{"formula": "a free-standing (101) film of 8 cation layers cut from polar orthorhombic (Pca21) Hf0.5Zr0.5O2", "case": "polar axis c, Hf and Zr in alternate planes, bare", "xc": "r2SCAN+rVV10", "remark": "not checked against measurements", "average bond length d_avg in cation layer 1 counted from the face on the positive side of the polarization [Å]": 2.064, "average bond length d_avg in cation layer 2 counted from the face on the positive side of the polarization [Å]": 2.128, "average bond length d_avg in cation layer 3 counted from the face on the positive side of the polarization [Å]": 2.136, "average bond length d_avg in cation layer 4 counted from the face on the positive side of the polarization [Å]": 2.126, "average bond length d_avg in cation layer 5 counted from the face on the positive side of the polarization [Å]": 2.126, "average bond length d_avg in cation layer 6 counted from the face on the positive side of the polarization [Å]": 2.133}
{"formula": "unsupported (100) nanosheet comprising 4 cationic layers of antipolar Pbca-HfO2", "case": "hkl relative to a 10.0 Å × 5.2 Å × 5.0 Å cell, unpassivated", "xc": "r2SCAN+rVV10", "remark": "not checked against measurements; it may have no barrier to the lower form; only metastable", "mean bond length in cation plane 1 from each surface, averaged over both sides [Å]": 2.074, "mean bond length in cation plane 2 from each surface, averaged over both sides [Å]": 2.131}
{"formula": "slab model of the orthorhombic Pca21 ZrO2 (010) surface (free-standing, 6 cation layers)", "case": "polar axis: c, adsorbate: O as peroxide, atoms added per face per cell: 1, cell area: 27 Å²", "xc": "r2SCAN+rVV10", "remark": "not checked against measurements", "mean bond length in cation plane 1 from each surface, averaged over both sides [Å]": 2.134, "mean bond length in cation plane 2 from each surface, averaged over both sides [Å]": 2.125, "mean bond length in cation plane 3 from each surface, averaged over both sides [Å]": 2.148}